DFT results

We ran r²SCAN+rVV10 on AlPSe4 (space group C2/c) and found that its electron effective mass for density of states calculations is 0.85 mₑ, its effective density of states in the conduction band at 300 K is 2e+19 per cm³, its energy separation to the next conduction band is 0.71 eV, its hole effective mass mp* is 2.2 mₑ, its effective hole mass for density of states calculations is 3.1 mₑ and its effective density of states for holes at T = 300 K is 1.4e+20 per cm³.

We ran r²SCAN+rVV10 on C10H13N3O (space group P-1) and found that its electron effective mass for density of states calculations is 4.9 mₑ, its effective density of states in the conduction band at 300 K is 2.7e+20 per cm³, its energy separation to the next conduction band is 0.15 eV, its hole effective mass mp* is 14 mₑ, its effective hole mass for density of states calculations is 11 mₑ and its effective density of states for holes at T = 300 K is 9.1e+20 per cm³.

We ran r²SCAN+rVV10 on BiInS3 (space group P2_1/m) and found that its electron effective mass for density of states calculations is 0.56 mₑ, its effective density of states in the conduction band at 300 K is 1.1e+19 per cm³, its energy separation to the next conduction band is 0.16 eV, its hole effective mass mp* is 1.1 mₑ, its effective hole mass for density of states calculations is 4.2 mₑ and its effective density of states for holes at T = 300 K is 2.2e+20 per cm³.

We ran r²SCAN+rVV10 on Rb2ICl (space group R-3m) and found that its electron effective mass for density of states calculations is 0.39 mₑ, its effective density of states in the conduction band at 300 K is 6.1e+18 per cm³, its energy separation to the next conduction band is 1.89 eV, its hole effective mass mp* is 3.4 mₑ, its effective hole mass for density of states calculations is 6.2 mₑ and its effective density of states for holes at T = 300 K is 3.9e+20 per cm³.

We ran r²SCAN on Y2Ti2O5Se2 (space group I4/mmm) and found that its electron effective mass for density of states calculations is 2.1 mₑ, its effective density of states in the conduction band at 300 K is 7.4e+19 per cm³, its energy separation to the next conduction band is 0.02 eV, its hole effective mass mp* is 0.75 mₑ, its effective hole mass for density of states calculations is 2.4 mₑ and its effective density of states for holes at T = 300 K is 9.6e+19 per cm³.

When C6H4CuN2O10 (space group C2/c) is calculated with r²SCAN+rVV10, the electron effective mass for density of states calculations is 8.3 mₑ, the effective density of states in the conduction band at 300 K is 6e+20 per cm³, the energy difference from the first conduction band to the next with the same spin is 0.00 eV, the energy separation to the opposite-spin conduction band minimum is 0.21 eV, the hole effective mass mp* is 5.3 mₑ and the effective hole mass for density of states calculations is 7.4 mₑ.

We ran r²SCAN+rVV10 on Rb4P2Se9 (space group C2/c) and found that its electron effective mass for density of states calculations is 2.9 mₑ, its effective density of states in the conduction band at 300 K is 1.3e+20 per cm³, its energy separation to the next conduction band is 0.05 eV, its hole effective mass mp* is 5.8 mₑ, its effective hole mass for density of states calculations is 7.4 mₑ and its effective density of states for holes at T = 300 K is 5e+20 per cm³.

We ran r²SCAN+U on Bi2FeGaO6 (space group P1) and found that its electron effective mass for density of states calculations is 0.50 mₑ, its effective density of states in the conduction band at 300 K is 8.8e+18 per cm³, its energy difference from the first conduction band to the next with the same spin is 0.27 eV, its hole effective mass mp* is 1.5 mₑ, its effective hole mass for density of states calculations is 2.0 mₑ and its effective density of states for holes at T = 300 K is 7.2e+19 per cm³.

When Ac6WO12 (space group R-3) is calculated with r²SCAN, the electron effective mass for density of states calculations is 12 mₑ, the effective density of states in the conduction band at 300 K is 1e+21 per cm³, the energy separation to the next conduction band is 0.06 eV, the hole effective mass mp* is 5.9 mₑ, the effective hole mass for density of states calculations is 14 mₑ and the effective density of states for holes at T = 300 K is 1.3e+21 per cm³.

When NaCo2F6 (space group C2/m) is calculated with r²SCAN+U, the electron effective mass for density of states calculations is 9.9 mₑ, the effective density of states in the conduction band at 300 K is 7.8e+20 per cm³, the energy difference from the first conduction band to the next with the same spin is 2.06 eV, the energy separation to the opposite-spin conduction band minimum is 4.74 eV, the hole effective mass mp* is 37 mₑ and the effective hole mass for density of states calculations is 19 mₑ.

We ran r²SCAN on PmAg2PuO6 (space group R-3) and found that its electron effective mass for density of states calculations is 18 mₑ, its effective density of states in the conduction band at 300 K is 2e+21 per cm³, its energy difference from the first conduction band to the next with the same spin is 0.01 eV, its hole effective mass mp* is 8.5 mₑ, its effective hole mass for density of states calculations is 16 mₑ and its effective density of states for holes at T = 300 K is 1.7e+21 per cm³.

When NaPbMoF6 (space group P-31c) is calculated with r²SCAN+U, the electron effective mass for density of states calculations is 1.6 mₑ, the effective density of states in the conduction band at 300 K is 4.9e+19 per cm³, the energy difference from the first conduction band to the next with the same spin is 0.42 eV, the energy separation to the opposite-spin conduction band minimum is 0.15 eV, the hole effective mass mp* is 3.4 mₑ and the effective hole mass for density of states calculations is 3.0 mₑ.

We ran r²SCAN+rVV10 on Cs2Li2PaTe4 (space group C2/m) and found that its electron effective mass for density of states calculations is 10 mₑ, its effective density of states in the conduction band at 300 K is 8.5e+20 per cm³, its energy difference from the first conduction band to the next with the same spin is 0.05 eV, its effective hole mass for density of states calculations is 22 mₑ, its effective density of states for holes at T = 300 K is 2.6e+21 per cm³ and its splitting between the top valence band and the next same-spin band is 0.92 eV.

We ran r²SCAN on Li8Ta2O9 (space group P-1) and found that its electron effective mass for density of states calculations is 2.4 mₑ, its effective density of states in the conduction band at 300 K is 9.6e+19 per cm³, its energy separation to the next conduction band is 0.04 eV, its hole effective mass mp* is 10 mₑ, its effective hole mass for density of states calculations is 15 mₑ and its effective density of states for holes at T = 300 K is 1.4e+21 per cm³.

When K3La2TbSe6 (space group C2/m) is calculated with r²SCAN+rVV10, the electron effective mass for density of states calculations is 1.4 mₑ, the effective density of states in the conduction band at 300 K is 4.4e+19 per cm³, the energy separation to the next conduction band is 0.24 eV, the hole effective mass mp* is 0.98 mₑ, the effective hole mass for density of states calculations is 1.7 mₑ and the effective density of states for holes at T = 300 K is 5.7e+19 per cm³.

When Ag2TeSeS2 (space group Cc) is calculated with r²SCAN+rVV10, the electron effective mass for density of states calculations is 0.86 mₑ, the effective density of states in the conduction band at 300 K is 2e+19 per cm³, the energy separation to the next conduction band is 0.15 eV, the hole effective mass mp* is 1.3 mₑ, the effective hole mass for density of states calculations is 2.8 mₑ and the effective density of states for holes at T = 300 K is 1.1e+20 per cm³.

When CaTiMo(PO4)3 (space group R3c) is calculated with r²SCAN+U, the electron effective mass for density of states calculations is 20 mₑ, the effective density of states in the conduction band at 300 K is 2.3e+21 per cm³, the energy difference from the first conduction band to the next with the same spin is 0.03 eV, the effective hole mass for density of states calculations is 30 mₑ, the effective density of states for holes at T = 300 K is 4e+21 per cm³ and the splitting between the top valence band and the next same-spin band is 0.00 eV.

We ran r²SCAN+rVV10 on C24H20N4O4 (space group P-1) and found that its electron effective mass for density of states calculations is 5.4 mₑ, its effective density of states in the conduction band at 300 K is 3.2e+20 per cm³, its energy separation to the next conduction band is 0.17 eV, its hole effective mass mp* is 2.4 mₑ, its effective hole mass for density of states calculations is 4.3 mₑ and its effective density of states for holes at T = 300 K is 2.3e+20 per cm³.

When Li3AmO4 (space group I4/mmm) is calculated with r²SCAN, the electron effective mass for density of states calculations is 27 mₑ, the effective density of states in the conduction band at 300 K is 3.5e+21 per cm³, the energy difference from the first conduction band to the next with the same spin is 0.00 eV, the hole effective mass mp* is 8.7 mₑ, the effective hole mass for density of states calculations is 14 mₑ and the effective density of states for holes at T = 300 K is 1.3e+21 per cm³.

We ran r²SCAN+rVV10 on K3YU2Te6 (space group C2/m) and found that its electron effective mass for density of states calculations is 0.75 mₑ, its effective density of states in the conduction band at 300 K is 1.6e+19 per cm³, its energy difference from the first conduction band to the next with the same spin is 0.23 eV, its energy separation to the opposite-spin conduction band minimum is 0.31 eV, its hole effective mass mp* is 6.8 mₑ and its effective hole mass for density of states calculations is 8.8 mₑ.

We ran r²SCAN on NaEr(PO4)F (space group C2/m) and found that its electron effective mass for density of states calculations is 0.50 mₑ, its effective density of states in the conduction band at 300 K is 8.9e+18 per cm³, its energy separation to the next conduction band is 1.09 eV, its hole effective mass mp* is 6.9 mₑ, its effective hole mass for density of states calculations is 13 mₑ and its effective density of states for holes at T = 300 K is 1.1e+21 per cm³.

When NaMgAlCl6 (space group P-31c) is calculated with r²SCAN, the electron effective mass for density of states calculations is 0.51 mₑ, the effective density of states in the conduction band at 300 K is 9e+18 per cm³, the energy separation to the next conduction band is 0.37 eV, the hole effective mass mp* is 4.7 mₑ, the effective hole mass for density of states calculations is 9.4 mₑ and the effective density of states for holes at T = 300 K is 7.3e+20 per cm³.

We ran r²SCAN+U on SrCo(AsO4)(OH) (space group P2_12_12_1) and found that its electron effective mass for density of states calculations is 0.48 mₑ, its effective density of states in the conduction band at 300 K is 8.3e+18 per cm³, its energy difference from the first conduction band to the next with the same spin is 0.30 eV, its hole effective mass mp* is 6.8 mₑ, its effective hole mass for density of states calculations is 16 mₑ and its effective density of states for holes at T = 300 K is 1.6e+21 per cm³.

We ran r²SCAN+rVV10 on Ba2MgP2 (space group Ibam) and found that its electron effective mass for density of states calculations is 0.43 mₑ, its effective density of states in the conduction band at 300 K is 7.1e+18 per cm³, its energy separation to the next conduction band is 0.21 eV, its hole effective mass mp* is 0.47 mₑ, its effective hole mass for density of states calculations is 0.50 mₑ and its effective density of states for holes at T = 300 K is 8.8e+18 per cm³.